When orthorhombic Na₃BaSr₂Sb₃ (No. 38) is calculated with r2SCAN+rVV10, the energy separation between the two highest valence bands is 0.05 eV. We ran r²SCAN on tetragonal Pr₇Co₆Al₇ (No. 127) and found that its mean-field ordering temperature excluding 4f moments is 386 K, its Weiss temperature neglecting the 4f magnetic moments is -192 K, its magnon bandwidth W is 275 meV, its maximum spin-wave velocity is 49 km s⁻¹ and its magnon velocity (minimum) is 23 km s⁻¹. We ran r²SCAN on Pt6Cu2In (P42/mnm) and found that its per-atom electron population of the occupied In(5p) states is 2.3 and its occupied In 5p band centre relative to E_F is -4.61 eV. We ran r²SCAN on tetragonal Ba₂Au₃GaSn₄ (No. 115) and found that its magnitude of the Ga quadrupole coupling constant is 24.0 MHz and its highest NQR transition frequency for Ga is 12.0 MHz. We ran r²SCAN on orthorhombic ordered Ba₀.₅Sr₀.₅Ag₂ (No. 71) and found that its average volume per atom is 28.2 Å³ per atom. When orthorhombic Sc₃Zn₉Al₂ (No. 71) is calculated with r²SCAN, the Zn–Zn nearest-neighbor distance is 2.42 Å, the minimum Zn–Al interatomic distance is 2.53 Å and the minimum Sc–Zn interatomic distance is 2.89 Å. When orthorhombic Rb₂PdI₂Cl₂ (No. 25) is calculated with r2SCAN+rVV10 shifted to the HSE06 gap, the refractive index n along [100] at λ = 589 nm is 1.71, the refractive index n_b at 589 nm is 2.13 and the refractive index n in the crystallographic c direction at λ = 589 nm is 2.04. When Pd5Cu7 (C2/m) is calculated with r²SCAN, the real part ε_1 of the complex permittivity for 633 nm light is -9.5 and the dielectric loss factor ε″ at 633 nm wavelength is 17. When CsGeNbS5 (P-1) is calculated with r2SCAN+rVV10, the average volume per atom is 26.1 Å³ per atom. When orthorhombic RhZn₅ (No. 65) is calculated with r²SCAN, the elastic tensor component C44 is 79.7 GPa, the elastic tensor component C55 is 82.3 GPa and the elastic tensor component C66 is 49.5 GPa. We ran r²SCAN on Tb5Au2Sb (I4/mcm) and found that its Tb 5d projected DOS at the Fermi level (states/eV per Tb atom) is 0.90, its Au 5d projected DOS at the Fermi level (states/eV per Au atom) is 0.080, its Sb 5s projected DOS at the Fermi level (states/eV per Sb atom) is 0.019 and its Sb 5p projected DOS at the Fermi level (states/eV per Sb atom) is 0.16. We ran r²SCAN on Eu3RuO7 (Cmcm) and found that its linear pressure coefficient of E_g is 13.6 meV/GPa, its calculated band-gap deformation potential dE_g/d ln V is -1.77 eV, its calculated hydrostatic deformation potential of the lowest direct gap (dE/d ln V) is -1.78 eV, its d ln μ/d ln V of the magnetic moment μ is 0.06 and its hydrostatic bulk modulus is 130 GPa.